Computed values

Within r2SCAN, bismuth replacing zinc in wurtzite ZnO (space group No. 186) (charge state +3) (remark: such values missed their lab check, which had only other elements) is found to have an initial-state Zn 2p BE shift vs. the perfect crystal (avg. of 3 atoms, 3.2 Å from defect center) of 1.66 eV, an initial-state Zn 2p BE shift vs. the perfect crystal (avg. of 6 atoms, 3.4 Å from defect center) of 1.32 eV, an initial-state Zn 2p core-level shift ΔE_B with respect to the perfect crystal for the atom at 3.5 Å from the defect centre of 1.32 eV and an initial-state Zn 2p core-level shift ΔE_B with respect to the perfect crystal for the atom at 5.3 Å from the defect centre of 1.82 eV.
Within r2SCAN, lithium replacing zinc paired with tin replacing indium in monoclinic InGaZnO4 (space group No. 10) (Ga and Zn arranged in rows, 0 charge state, 6-fold oxygen-coordinated In site, bond lengths 2.17 to 2.23 Å) (remark: such values missed their lab check, which had only other elements) is found to have an initial-state Zn 2p core-level shift ΔE_B with respect to the perfect crystal for the atom at 2.9 Å from the defect centre of -0.06 eV, an initial-state Ga 2p core-level shift ΔE_B with respect to the perfect crystal for the atom at 4.1 Å from the defect centre of -0.25 eV, an initial-state Ga 2p core-level shift ΔE_B with respect to the perfect crystal for the atom at 4.7 Å from the defect centre of -0.25 eV and an initial-state Zn 2p core-level shift ΔE_B with respect to the perfect crystal for the atom at 4.7 Å from the defect centre of -0.22 eV.